DFT results

formula, symmetry, system, theory, remark, result
ClH2La, "R-3m, rhombohedral", "two-dimensional (2D) nanosheet, 1-layer", r2SCAN+D4, -, cleaving energy 0.2 J/m2
BeCdSe2, "Pmn21, orthorhombic", "(100) surface, t_film = 7.8 Å", HSE06, -, calculated Eg 3.1 eV
AsGa3PSb, "P1, triclinic", "neutral P vacancy (site 1 of 2), supercell of 24 atoms", LDA, -, calculated gap between the highest occupied and lowest unoccupied levels 0.000 eV
Fe3Ge, "Fm-3m, cubic", "substitutional Pt on the Ge site, site fraction 1/8", r2SCAN, doubtful, total spin moment ms of the cell 60.05 μ_B
SrCa2Te3, P-3m1, "(11-20) surface, 13.6 Å film", HSE06, -, calculated Eg 2.3 eV
Pd2Pt9Sb, "P4/mmm, tetragonal", -, r2SCAN, -, a 4.000 Å; c-axis length 11.71 Å
Al4Cu7Ga, "P-1, triclinic", -, HSE06, doubtful: it includes the strain energy of another functional's geometry, ΔEf -0.2 eV per atom
BC3Sc3, -, "film, in (110) orientation,, thickness ≈ 12 Å, indices referred to the ordered cell, Zr substituted for the outermost Sc", HSE06, -, calculated Eg 0.0 eV
FeNiB, Pmma, "neutral Fe vacancy (11-fold site), 36-atom cell", PBEsol, -, density of states within about 0.4 eV of the Fermi energy 0.817 states/eV per atom; spin polarization P close to the Fermi level -41.32 %; total spin moment ms of the cell 23.11 μ_B; largest on-site spin moment 2.200 μ_B
CaP, P-62m, "Sn substituting for P (site 1 of 2), 1 in 18", r2SCAN, doubtful, substitutional energy 2.3 eV
Fe2Mn4Ni3Pt, "P4mm, tetragonal", -, WC, -, density of states within about 0.2 eV of the Fermi energy 1.126 states/eV per atom; spin polarization P close to the Fermi level 38.96 %; largest on-site spin moment 3.277 μ_B
As2BaO6, "C2/c, monoclinic", "substitutional P on the As site (6-fold site), site fraction 1/8", HISS, -, calculated width of the largest electronic gap close to EF 6.522 eV; calculated gap between the highest occupied and lowest unoccupied levels 6.522 eV